DFT results

optB88-vdW predicts that hcp elemental ruthenium in P6₃/mmc, #194 has a density of states within about 0.4 eV of the Fermi level of 0.868 states/eV per atom.
PBEsol predicts that Bi₂InAu₂Ag in P4̄m2, #115 has a reflectance at 589 nm of 69.47 %, a refractive index at 589 nm of 1.774, an extinction coefficient at 589 nm of 3.942 and an extinction coefficient at 193 nm of 1.807.
SevenNet-l3i5 (machine-learned potential) predicts that Mo2CoNi in I4/mmm has an elastic constant C44 of 116.9 GPa and a Poisson's ratio (Hill average) of 0.407.
r2SCAN gives Co₄Ir₂MoNb in Pm, #6 (1/1 superlattice) a density of 13.24 g/cm³, a mean distance to the nearest neighbour of 2.519 Å, a lattice constant a of 5.240 Å, a lattice constant b of 4.223 Å, a lattice constant c of 5.279 Å and a β of the conventional cell of 119.7 °.
r2SCAN predicts that ordered Cd₀.₅Hg₀.₅SnSe in Pmma, #51 (2/2 superlattice) (remark: doubtful) has a refractive index at 589 nm of 3.771.
SCAN predicts that SnAuPd₂ in Fm3̄m, #225 has a formation energy of -0.38 eV per atom.
SevenNet-l3i5 (machine-learned potential) gives Al₂Pd₂LaAg in P3̄m1, #164 a bulk modulus of 97 GPa.
PBEsol gives Ga₂Al₂Co₃Mn in P4mm, #99 (2/2 superlattice) a formation energy of -0.41 eV per atom.